Calculated properties

monoclinic Ca2InLiO4 (space group P2/m) was studied in HSE06, where its calculated energy gap equals 4.32 eV.